Crystal  Case  Functional  Remark  ¹⁰¹Ru quadrupole coupling constant CQ [MHz]
baddeleyite-type HfO2  Ru atom occupying a Hf lattice site (Ru_Hf), charge +1, spin 3/2, about C1 symmetry, nucleus: Ru with 6 O at 1.87 to 2.06 Å, part of the defect and with the most spin  PBEsol on HSE06 geometries  not checked against measurements  49.9